Task: estimate the r2SCAN result for orthorhombic Ba3Cu2O4Cl2 (space group Pmma, No. 51).
Answer: elastic constant (C44) 23.3 GPa, elastic constant (C55) 15.8 GPa and elastic constant (C66) 31.0 GPa

Q: What does r2SCAN+rVV10 give for monoclinic AsP (space group C2/m, No. 12)?
A: The elastic constant (C46) is -23.0 GPa.

Task: estimate the r2SCAN+rVV10 result for orthorhombic Sr2RhAs (space group Amm2, No. 38).
Answer: elastic constant (C11) 85.4 GPa, elastic constant (C12) 15.9 GPa, elastic constant (C13) 44.2 GPa, elastic constant (C22) 79.0 GPa, elastic constant (C23) 37.1 GPa and elastic constant (C33) 76.7 GPa

Q: What does r2SCAN give for tetragonal FePd4Au3 (space group P4/mmm, No. 123)?
A: The elastic constant (C11) is 205 GPa, the elastic constant (C12) is 135 GPa, the elastic constant (C13) is 163 GPa, the elastic constant (C33) is 192 GPa, the elastic constant (C44) is 74.4 GPa and the elastic constant (C66) is 42.5 GPa.

Task: estimate the r2SCAN+rVV10 result for rhombohedral Pb9(ClO4)2F16 (space group R-3, No. 148).
Answer: elastic constant (C11) 73.8 GPa, elastic constant (C12) 41.6 GPa, elastic constant (C13) 30.5 GPa, elastic constant (C33) 73.0 GPa, elastic constant (C44) 14.2 GPa and elastic constant (C14) 0.9 GPa

Q: What does r2SCAN+rVV10 give for NpB2O6 (space group C2)?
A: The elastic constant (C44) is 54.1 GPa, the elastic constant (C55) is 71.6 GPa, the elastic constant (C66) is 26.0 GPa, the elastic constant (C15) is 20.4 GPa, the elastic constant (C25) is 49.4 GPa and the elastic constant (C35) is 75.7 GPa.

Task: estimate the r2SCAN result for Y6In2BO (space group Fm-3m).
Answer: elastic constant (C11) 155 GPa, elastic constant (C12) 37.1 GPa and elastic constant (C44) 57.9 GPa

Task: estimate the r2SCAN result for triclinic Cu2Mg(PO4)2 (space group P1, No. 1).
Answer: elastic constant (C24) 15.0 GPa, elastic constant (C25) 9.8 GPa, elastic constant (C26) -19.1 GPa, elastic constant (C34) 35.5 GPa, elastic constant (C35) 19.5 GPa and elastic constant (C36) -3.3 GPa